{"compound": "AlN", "space_group": "F-43m", "method": "DFT-r2SCAN", "largest coupling of a longitudinal thickness vibration [%]": 1.0, "largest longitudinal piezoelectric strain coefficient [pC/N]": 1.5, "largest longitudinal piezoelectric stress coefficient [C/m²]": 0.59, "largest transverse coefficient e31,f of a clamped film [C/m²]": 0.51, "largest longitudinal piezoelectric voltage coefficient [mV m/N]": 20.7, "largest harvesting figure e31,f²/ε [GPa]": 3.7}
{"compound": "NdBiBr", "space_group": "P4/nmm", "system": "(210) facet", "method": "r2SCAN+rVV10", "surface energy [J/m2]": 0.45}
{"compound": "LiBaGaP2", "space_group": "I-4m2", "method": "r2SCAN with the gap of HSE06, with independent particles", "film's extinction coefficient k at 248 nm": 2.22, "film's refractive index n at 248 nm": 2.68}
{"compound": "Cs7AgPb8", "space_group": "Pa-3", "method": "r2SCAN+rVV10", "formation energy [eV/atom]": -0.34}
{"compound": "ZrIBr", "space_group": "Cm", "system": "temperature: 900, bands: hse06, carriers: holes, doping: 19", "method": "strained cells' levels (r2SCAN, without spin-orbit coupling)", "holes' deformation potential [eV]": 0.6}
{"compound": "Ge3As2Te6", "space_group": "Cm", "method": "rev-vdW-DF2", "volume [Å³/atom]": 27.6}
{"compound": "Zn4NiS5", "space_group": "C2", "method": "DFT-r2SCAN", "bulk modulus [GPa]": 77}
{"compound": "CsLaTe2", "space_group": "R-3m", "system": "(10-11) facet", "method": "r2SCAN+rVV10", "surface energy [J/m2]": 0.47}
{"compound": "Y3Th6N8", "space_group": "P-31m", "method": "DFT-r2SCAN", "mean linear thermal expansion at 300 K in the full quasi-harmonic approximation by r2SCAN [10⁻⁶/K]": 8.3, "share of the positive part of the expansion at 300 K that modes with a negative Grüneisen parameter cancel, by r2SCAN [%]": 0.00, "thermal pressure coefficient from 300 to 1000 K by r2SCAN [MPa/K]": 3.79}
{"compound": "LiBiS2", "space_group": "Fd-3m", "method": "DFT-r2SCAN", "density [g/cm³]": 5.38, "energy above competing phases [meV/atom]": -4, "cohesive energy [eV/atom]": 3.29}
{"compound": "InGaF6", "space_group": "R-3", "method": "DFT-r2SCAN", "magnetic moment [μB/atom]": 0.00}
{"compound": "AlSbO4", "space_group": "Cmmm", "system": "gap: G0W0, wavelength: 589, thickness: 500", "method": "r2SCAN with independent particles and G0W0's gap, where absorption reaches 1 per μm", "remark": "0.72 eV above the gap", "photon energy at which absorption reaches 1 per μm [eV]": 5.42}
{"compound": "ZnBeS2", "space_group": "P-4m2", "system": "temperature: 300", "method": "Boltzmann equation in r2SCAN+rVV10", "mean lattice thermal conductivity at 300 K by the Boltzmann equation in r2SCAN [W/(m K)]": 29.20, "lattice thermal conductivity in r2SCAN with dispersion forces at 300 K in the worst direction [W/(m K)]": 21.9, "ratio of the best direction's lattice thermal conductivity to the worst's at 300 K by the Boltzmann equation in r2SCAN": 1.50, "mean width of the phonons, as a share of their frequency, at 300 K by the Boltzmann equation in r2SCAN [%]": 0.59, "share of the lattice thermal conductivity that is tunnelling between modes at 300 K by the Boltzmann equation in r2SCAN [%]": 0.26}
{"compound": "TbNi4P2", "space_group": "P42/mnm", "method": "DFT-r2SCAN", "formation energy [eV/atom]": -0.86}
{"compound": "chalcopyrite CuBTe2", "system": "carriers: holes", "method": "a model fitted to full electron-phonon transport (PBEsol, on bands fitted to HSE06's, with spin-orbit coupling)", "best power factor with holes, as a mean over directions, by a model fitted to full matrix elements [μW/(cm K²)]": 74}
{"compound": "AcTa2O6", "space_group": "P4/mmm", "method": "r2SCAN+rVV10", "plasma frequency along a [eV]": 3.28, "plasma frequency along b [eV]": 3.28, "plasma frequency along c [eV]": 2.75, "highest plasma frequency of any direction [eV]": 3.28}
{"compound": "Si8BC8P", "space_group": "P3m1", "method": "r2SCAN+rVV10", "electron mass in the lightest direction [mₑ]": 0.31, "electron mass in the heaviest direction [mₑ]": 0.52, "electrons' distance to the next band at their edge [eV]": 0.75, "electrons' least distance to the next band, among the states near their edge [eV]": 0.39, "distance from the electrons' edge to the other spin's [eV]": 0.00, "hole mass in the lightest direction [mₑ]": 0.45}
{"compound": "BaCu2Ge2O7", "space_group": "Pnma", "method": "r2SCAN+U", "magnetic moment [μB/atom]": 0.00}
{"compound": "Hf6Co2O", "space_group": "C2/m", "method": "DFT-r2SCAN", "magnetic moment [μB/atom]": 0.00}
{"compound": "In15AlO24", "space_group": "Ccce", "system": "temperature: 300", "method": "Boltzmann equation in PET-MAD, on a structure that the potential relaxed and DFT didn't", "share of the lattice thermal conductivity that is tunnelling between modes at 300 K by the Boltzmann equation in a learned potential [%]": 16.58, "share of the heat-carrying phonons' scattering that is by four-phonon collisions at 300 K by the Boltzmann equation in a learned potential [%]": 7.1, "free path beyond which half of the heat is carried at 300 K by the Boltzmann equation in a learned potential [nm]": 93.0, "lattice thermal conductivity along a at 300 K by the Boltzmann equation in a learned potential [W/(m K)]": 4.45, "lattice thermal conductivity along b at 300 K by the Boltzmann equation in a learned potential [W/(m K)]": 4.83, "lattice thermal conductivity along c at 300 K by the Boltzmann equation in a learned potential [W/(m K)]": 5.01}
{"compound": "InVO4-III", "method": "r2SCAN+rVV10", "magnetic moment [μB/atom]": 0.00}
{"compound": "Co2Be9B", "space_group": "R3m", "method": "DFT-r2SCAN", "bulk modulus [GPa]": 171}
{"compound": "CdZrSnS4", "space_group": "Imma", "system": "(101) facet, different surface termination", "method": "r2SCAN+rVV10", "surface energy [J/m2]": 0.37}
{"compound": "CaZn2As2", "space_group": "P-3m1", "system": "temperature: 600, bands: hse06, carriers: electrons, doping: 19", "method": "r2SCAN's bands fitted to HSE06's (with spin-orbit coupling)", "band gap of the bands used, in HSE06 with spin-orbit coupling [eV]": 1.18}
{"compound": "CaAu4Zn2", "space_group": "I4/mmm", "system": "(321) facet", "method": "DFT-r2SCAN", "surface energy [J/m2]": 0.87}
{"compound": "Y3PN4", "space_group": "R3m", "method": "DFT-r2SCAN", "calculated least direct gap [eV]": 1.44}
{"compound": "Ge3P4", "space_group": "P-43m", "method": "a fit to the RPA's screening (on r2SCAN's bands)", "inverse range of the screening [Å⁻¹]": 1.26}
{"compound": "Ba2SrC4N2", "space_group": "P21/c", "system": "temperature: 300", "method": "derived from AMSET without the carriers' screening of phonons (r2SCAN's bands fitted to HSE06's, with spin-orbit coupling), and from the phonons' Boltzmann equation (r2SCAN)", "peak figure of merit with electrons at 900 K for the lattice scaled from 300 K": 0.71}
{"compound": "Mn2NSe", "space_group": "Cmcm", "method": "DFT-r2SCAN", "density [g/cm³]": 5.08, "energy above competing phases [meV/atom]": 103, "cohesive energy [eV/atom]": 4.10, "states at Fermi level [per eV per atom]": 0.23}
{"compound": "NiZrS2", "space_group": "P3m1", "system": "start: HSE06, carriers: electrons", "method": "G₀W₀@HSE06", "electron mass by G0W0, in the lightest direction [mₑ]": 0.99, "electron mass by G0W0, in the heaviest direction [mₑ]": 1.03, "assured density-of-states mass of the electrons by G0W0 [mₑ]": 3.04, "complexity factor of the electrons by G0W0": 5.2, "assured complexity factor of the electrons by G0W0": 5.2}
{"compound": "ordered HgAs1.5P0.5", "space_group": "P212121", "system": "temperature: 600, bands: hse06, carriers: holes, doping: 19", "method": "AMSET without the carriers' screening of phonons (r2SCAN's bands fitted to HSE06's, with spin-orbit coupling)", "mobility of holes at 600 K by AMSET [cm²/(V s)]": 32, "mobility of holes at 600 K by AMSET along the second-best axis [cm²/(V s)]": 25, "share of polar phonons in the pure crystal's scattering of holes at 600 K [%]": 93, "rate at which polar phonons scatter holes in the pure crystal at 600 K [per ps]": 93.0, "mobility with 10¹⁹ holes per cm³ at 600 K by AMSET [cm²/(V s)]": 29, "conductivity with 10¹⁹ holes per cm³ at 600 K by AMSET [S/cm]": 46}
{"compound": "TlLaSiO4", "space_group": "P212121", "method": "DFT-r2SCAN", "magnetic moment [μB/atom]": 0.00}